Computed values

crystal	case	method	remark	core-level C 1s binding energy (from the vacuum level of the adsorbate-free surface, calibrated to one measured line) [eV]
ZrO$_2$($\bar{1}$11) (monoclinic, hydroxylated, bridging OH at 4.5 nm⁻²)	C atom (bonded to O and Co; one of 2 alike) of intact adsorbed CoCp(CO)2, surface coverage 0.75 nm⁻²	HSE06 ΔSCF on r2SCAN+rVV10 geometries	its lab check passed, but had no case like this; less sure, as electrons probably drifted into a level that the hole pulls down	292.82
silylated SiO$_2$ (α-cristobalite, (101) face) with 2.4 –OSi(CH₃)₃ and 2.4 residual OH per nm²	C atom (in a molecule with no bond to the surface; bonded to H, O and C) of intact adsorbed butanal, surface coverage 0.61 nm⁻²	HSE06 ΔSCF on r2SCAN+rVV10 geometries	its lab check passed, but had no case like this; one of several forms of this termination; at best metastable, as a reacted form is lower; less sure, as electrons probably drifted into a level that the hole pulls down	292.97
adsorbate-free β-Si$_3$N$_4$(10$\bar{1}$0)	C atom (in CH3; bonded to 3 H, and to Si of the surface; one of 2 alike) of reacted GaMe3 (split into CH3Ga (on N) and 2 × CH3 (on Si)), surface coverage 0.76 nm⁻²	r2SCAN ΔSCF on r2SCAN+rVV10 geometries	its lab check passed, but had no case like this; other products may be lower	290.22
amorphous Al$_2$O$_3$ with a surface OH density of 7.2 nm⁻²	C atom (in a molecule with no bond to the surface; bonded to 3 C and Ru; one of 2 alike) of intact adsorbed tricarbonyl(2,3-dimethylbutadiene)ruthenium, surface coverage 0.90 nm⁻²	r2SCAN ΔSCF on r2SCAN+rVV10 geometries	its lab check passed, but had no case like this; one small patch, and a learned potential made the glass; the surface is metastable, as it has a lower form	290.55